Computed values

According to r2SCAN meta-GGA, InO6ScTe (space group P312, No. 149) has an electron density-of-states effective mass of 0.44 m₀, an effective density of states in the conduction band at 300 K of 7.3e+18 per cm³, a gap to the next-higher conduction band of 1.79 eV, a m_h* of 4.9 m₀, a valence-band density-of-states effective mass of 15 m₀ and a N_v at 300 K of 1.4e+21 per cm³.